Computed values

Crystal & Space group & Case & Functional & Remark & Result \\
\hline
Zr2NiSi & P21/m & - & r2SCAN & - & enthalpy of formation -0.74 eV per atom \\
Ag3K3AsP & R3m & - & r2SCAN+D4 & - & orientationally averaged effective hole mass (harmonic average) 0.561 m_0; highest zone-center phonon frequency of the computed cell 312.7 cm^-1; mixing energy relative to K3Ag3P2 and K3Ag3As2 in the R-3m structure 0.920 meV per atom \\
PtV3S3Se5 & P3m1 & - & PBEsol+SOC & - & net spin moment 0.23 Bohr magnetons per atom \\
Heusler TiCo2Al & Fm-3m & +2.4% biaxial strain in the (001) plane & r2SCAN & without LO-TO splitting & highest-frequency Γ mode without LO–TO splitting 360 cm^-1 \\
MoSbBi & I4/mmm & at 4 GPa & r2SCAN+D3(BJ) & - & calculated band-gap energy 0.00 eV \\
In2ScBa & P4/mmm & - & PET-OMAD-S (machine-learned potential) & - & lowest optical phonon frequency at Γ (imaginary shown as negative) 72.42 cm^-1 \\
SbNO & Cc & +0.5% biaxial strain in the (001) plane & DD-r2SCANH & - & calculated direct gap Eg,dir 4.102 eV \\
In6Au2CuPd3 & R-3 & - & HSE06 & - & D(E) averaged from about 0.4 eV below to about 0.4 eV above EF 0.355 states/eV per atom \\
Pb3S2Se & Cmcm & - & evGW0@r2SCAN & - & calculated band-gap energy 1.38 eV \\
AlGa2In2N5 & Imm2 & - & PBEsol & - & enthalpy of formation -0.47 eV per atom \\
BiMgSbF12 & P1 & - & r2SCAN+D3(BJ) & doubtful: two programs disagree under rVV10 & orientationally averaged effective hole mass (harmonic average) 6.015 m_0 \\
NiZr2Si2 & P4/mbm & - & rSCAN & - & D(E) averaged from about 0.2 eV below to about 0.2 eV above EF 0.429 states/eV per atom \\